Calculated properties

Calculations on CdHg2ZnTe4 [I-4] with DFT-r2SCAN yield a harmonic mean of the directional hole effective masses of 0.093 m_e.

With rVV10, we obtain for Au2WS4 [I-42m] a harmonic mean of the directional hole effective masses of 0.635 m_e, a Hill shear modulus of 18.08 GPa, a polycrystalline Young's modulus (Hill) of 45.60 GPa, an elastic tensor component C11 of 100.7 GPa and an elastic tensor component C12 of 20.27 GPa.

With DFT (LDA), we obtain for CdZn4O5 [I-4m2] (remark: doubtful: the gap is so narrow that the bands may be inverted) a harmonic mean of the directional hole effective masses of 0.208 m_e.

With DFT-PBEsol, we obtain for MgZnGa4O8 [R3m] (remark: doubtful) a harmonic mean of the directional hole effective masses of 2.181 m_e.

Calculations on InAl7As5Sb3 [R3m] with DFT-PBEsol yield a harmonic mean of the directional hole effective masses of 0.186 m_e.

Calculations on AlSiTe [R-3m] with r²SCAN+rVV10 yield a harmonic mean of the directional hole effective masses of 0.348 m_e.

Calculations on Cd3ZnSe2Te2 [P3m1] with DFT-r2SCAN yield a harmonic mean of the directional hole effective masses of 0.293 m_e.

With DFT-r2SCAN, we obtain for K2NaH2F [Cmcm] a harmonic mean of the directional hole effective masses of 2.833 m_e, a Γ-point frequency of the computational cell's topmost phonon branch of 852.9 cm^-1 and an energy of mixing ΔE_mix (reference states: K3H2F and Na3H2F, both in space group I4/mmm) of 30.12 meV per atom.

With DFT (LDA), we obtain for Ga3AlAsSb2P [Pm] (remark: doubtful) a harmonic mean of the directional hole effective masses of 0.269 m_e.

Calculations on Zn3SnTe4 [I-42m] with DFT-r2SCAN yield a harmonic mean of the directional hole effective masses of 0.493 m_e.

Calculations on CsRb3TlBr5 [P1] with DFT-r2SCAN (remark: doubtful) yield a harmonic mean of the directional hole effective masses of 1.433 m_e.

With mBJ, we obtain for LuH2S2Cl [P21/m] (remark: doubtful) a harmonic mean of the directional hole effective masses of 1.143 m_e.

With DFT-HSE06, we obtain for AgBO2 [I-42d] (remark: doubtful) a harmonic mean of the directional hole effective masses of 2.036 m_e.

Calculations on Rb4MgP2 [R-3m] with r²SCAN+SOC yield a harmonic mean of the directional hole effective masses of 2.450 m_e.

With MS1, we obtain for CaZnSi2N4 [I-4] (remark: doubtful) a harmonic mean of the directional hole effective masses of 3.394 m_e.

Calculations on MgPb3SeTe3 [R3m] with DFT-r2SCAN yield a harmonic mean of the directional hole effective masses of 0.534 m_e.

Calculations on Ba3BeN2O [P4/mmm] with DFT-r2SCAN yield a harmonic mean of the directional hole effective masses of 0.897 m_e.

With DFT-PBEsol, we obtain for RbSnInBr6 [P312] (remark: doubtful) a harmonic mean of the directional hole effective masses of 5.304 m_e.

With DFT-PBEsol, we obtain for Zr2Pt2GeSi [R3m] a harmonic mean of the directional hole effective masses of 0.442 m_e, a Hill shear modulus of 66.29 GPa, a polycrystalline Young's modulus (Hill) of 175.2 GPa, an elastic tensor component C11 of 258.9 GPa and an elastic tensor component C12 of 120.2 GPa.

Calculations on GaBP2 [P-4m2] with DFT (LDA) (remark: doubtful: the gap is so narrow that the bands may be inverted) yield a harmonic mean of the directional hole effective masses of 0.233 m_e.

Calculations on YNbS4 [P2/c] with DFT-r2SCAN (remark: doubtful) yield a harmonic mean of the directional hole effective masses of 0.488 m_e.

With SCAN, we obtain for ScAl2B2N5 [Imm2] a harmonic mean of the directional hole effective masses of 1.772 m_e.

With DFT-HSE06, we obtain for In5GaAsP3Sb2 [P1] a harmonic mean of the directional hole effective masses of 0.109 m_e and an energy of mixing ΔE_mix (reference states: In5GaP4Sb2 and In5GaAs4Sb2, both in space group C222) of 1.312 meV per atom.

Calculations on Cs2AuBr [Cmcm] with DFT-PBEsol yield a harmonic mean of the directional hole effective masses of 0.466 m_e, a Hill shear modulus of 5.94 GPa, a polycrystalline Young's modulus (Hill) of 15.20 GPa, a Poisson's ratio from the Hill-averaged bulk and shear moduli of 0.279 and an isotropic aggregate V_P of 1.918 km s⁻¹.